Calculated properties

When a neutral Ti vacancy in Ti8GeSi7 (P-1) (site 2i at 0.09 0.41 0.13, Ti-rich) is calculated with r²SCAN, the formation energy is 3.02 eV.